First-principles data

| Crystal | Space group | Case | Method | Remark | min. Ni-Ni distance at max. stress (neighbors defined at zero strain) [Å] | d_max(Ni–Ni) at peak stress over the neighbour pairs of the undeformed lattice [Å] | Shortest Ni–Si bond length at peak stress among bonds present in the unstrained crystal [Å] | Maximum Ni–Si bond length at peak stress (bonds as defined in the unstrained crystal) [Å] |
|---|---|---|---|---|---|---|---|---|
| Ni3Si | Pm-3m | L12 structure, in shear on (111) along [11-2], other stresses relaxed | r2SCAN | past the first instability in r2SCAN | 2.41 | 2.65 | 2.41 | 2.65 |